[r²SCAN+rVV10] Ba6RhN2 (C2/m, #12): distance between the nearest barium and nitrogen atoms = 2.68 angstrom, distance between the nearest barium and rhodium atoms = 2.94 angstrom
[HSE06] HfO2 (Pca21), F on O's site next to Mg on Hf's site (remark: the host may rearrange around F_O–Mg_Hf(+2); a lower state of F_O–Mg_Hf(+2) may be missing): M_tot (q = +2) = 1 μ_B
[r²SCAN with HSE06 band edges] sodalite-type Mg4P6N12S, substitutional Li impurity at the Mg site (remark: further charges may be stable): full width at half maximum of the emission band at 300 K for electron capture at charge 0 = 0.60 eV
[r²SCAN with HSE06 band edges] Y2Si2O7 (P21/m), F on O's site, site 4f at 0.33 0.08 0.59 (remark: further charges may be stable): (+/-) defect level above the top of the valence band = 5.10 eV, (+/-) defect level below the bottom of the conduction band = 1.97 eV
[r²SCAN] L12 FePd3 (Pm-3m), (111) surface, ending in FePd3 over FePd3: workfunction = 4.92 eV
[r²SCAN+rVV10 with HSE06 band edges] h-BN (P63/mmc), Fe on B's site: (+/0) defect level above the top of the valence band = 1.24 eV, (+/0) defect level below the bottom of the conduction band = 4.28 eV, (0/-) defect level above the top of the valence band = 3.73 eV, (0/-) defect level below the bottom of the conduction band = 1.78 eV, (-/2-) defect level above the top of the valence band = 4.92 eV, (-/2-) defect level below the bottom of the conduction band = 0.60 eV
[r²SCAN] Mn3Au11 (20-1) (C2/m, #12), top layer half a layer of Au, then Au, Au, Au and Mn: workfunction = 4.68 eV
[r²SCAN] wurtzite ZnO, Si–Li defect pair (Si_Zn–Li_Zn): lowest energy found relative to the nearest-neighbour configuration for defects 4.56 Å apart in charge state +1 = 0.33 eV